Calculated properties

According to r²SCAN+D3(BJ), tetragonal SeO2 [P4_2/mbc] (remark: without LO-TO splitting) has a highest Γ-point phonon frequency of 943 cm⁻¹. According to PBEsol+D3(BJ), hexagonal LaFBr2 [P6_3/mmc] (+0.75% uniaxial deformation along [11-20]) (remark: doubtful: it relaxed to a cell whose proportions differ from the given one's by over 8%; without LO-TO splitting) has a highest Γ-point phonon frequency of 339 cm⁻¹. At the r²SCAN+rVV10 level, rhombohedral NbV2S6 (niobium vanadium sulfide) [R-3] (remark: doubtful) shows a cell volume per atom of 18.5 Å³ per atom. At the EAM (force field) level, Ti4Al3Ag [I4/mmm] shows a polycrystalline shear wave velocity of 2.208 km/s and an elastic Debye temperature θ_D of 284.1 K. According to LDA, tetragonal LaBi2O4Br [P4/mmm] has a lowest zone-center optical phonon frequency (negative if imaginary) of 57.21 cm⁻¹. According to rVV10, trigonal Hf3ZrSe8 (hafnium zirconium selenide) [P-3m1] has a lowest zone-center optical phonon frequency (negative if imaginary) of 15.06 cm⁻¹. At the PET-OMAD-S (machine-learned potential) level, fcc Sn shows a c11 of 49.64 GPa, a c12 of 55.20 GPa and a c44 of 11.81 GPa. According to PBEsol, orthorhombic intermetallic RhPtCuAl [Pmmm] has a lowest zone-center optical phonon frequency (negative if imaginary) of 79.77 cm⁻¹.